{"formula": "brucite MgH2O2", "sg": "P-3m1", "case": "+1.2% shear strain between [11-20] and [1-100]", "xc": "PBE+D3(BJ)", "calculated energy band gap [eV]": 4.46}
{"formula": "Cs3RbBr4", "sg": "Pm-3m", "xc": "PET-OMAD-S (machine-learned potential)", "aggregate shear-wave velocity VS [km/s]": 1.259, "ΘD (elastic) [K]": 117.6}